The (112̄0) surface plane of gold ruthenium fluoride AuRuF₆ (R3̄, rhombohedral) (outermost layer F, subsurface F, from the bulk band edges) was studied in r2SCAN, where its electron affinity equals 6.9 eV. Within HSE06, the (0 0 1) surface plane of zinc scandium indium sulfide ZnScInS₄ (Imma, orthorhombic) (outermost layer a half layer of Zn, subsurface In₂S₄, from the bulk band edges) is found to have an electron affinity of 4.6 eV. Within r2SCAN, the (001) surface of LiBa3Ru2O9 (Cmcm) (ending in half a plane of Li over BaO3, from the bulk band edges) is found to have an electron affinity of 4.0 eV. The (0 0 1) surface plane of intermetallic K₂CdPb (Cmcm, orthorhombic) (outermost layer a half layer of Cd, subsurface K₂Pb, from the bulk band edges) was studied in r2SCAN, where its electron affinity equals 2.9 eV. Within r2SCAN, the (100) surface of La2WO6 (Pmn21) (ending in 2 O over O, La and W, from the bulk band edges) is found to have an electron affinity of 3.0 eV. Within r2SCAN, the (10-11) surface of Ba3Lu4O9 (R32) (ending in 2 O over Ba, from the bulk band edges) is found to have an electron affinity of 1.1 eV. The (10-12) surface of CaMgMnF6 (P-31c) (ending in F over F and F, from the bulk band edges) was studied in HSE06, where its electron affinity equals 1.8 eV. Within r2SCAN+rVV10, the (110) surface of C24H20BNa (I-42m) (ending in H over C, from the bulk band edges) is found to have an electron affinity of 1.5 eV. Within HSE06, the (213̄0) surface plane of potassium magnesium oxide K₆MgO₄ (P6₃mc, hexagonal) (outermost layer K, subsurface K (out of KMgO), K, a half layer of O, a half layer of O, 2 K, a half layer of O, MgO (out of KMgO) and K, from the bulk band edges) (remark: The ionisation energy lies outside the usual range, so it may be wrong) is found to have an electron affinity of -0.9 eV. Within r2SCAN+rVV10, the (1 1 0) surface plane of silver aluminum telluride AgAlTe₂ (I4̄2d, tetragonal) (outermost layer Te, subsurface AgAl, from the bulk band edges) is found to have an electron affinity of 3.7 eV. The (1 1 0) surface plane of ordered inverse spinel MgGa₂O₄ (P4₁22, tetragonal) (outermost layer a half layer of Ga, subsurface MgGaO₄ and Ga, from the bulk band edges) was studied in r2SCAN, where its electron affinity equals 3.1 eV. Within HSE06, the (100) surface of CoC2O4·2H2O (C2/c) (ending in H over O, from the bulk band edges) is found to have an electron affinity of 2.1 eV. Within HSE06, the (112̄0) surface plane of Cu₃VTe₃S (R3m, rhombohedral) (outermost layer Te (out of CuTe), subsurface Cu (out of CuTe) and CuVTeS, from the bulk band edges) is found to have an electron affinity of 3.6 eV. Within r2SCAN, the (0 1 0) surface plane of calcium palladium oxide Ca₂PdO₄ (Pbam, orthorhombic) (outermost layer O, subsurface Pd, from the bulk band edges) is found to have an electron affinity of 5.4 eV. The (1 1 0) surface plane of purpurite (MnPO₄) (outermost layer O, subsurface O and P, from the bulk band edges) was studied in HSE06, where its electron affinity equals 7.0 eV. The (100) surface of LiCa2InGe2 (Pnma) (ending in LiCa over CaIn, from the bulk band edges) was studied in r2SCAN, where its electron affinity equals 2.0 eV.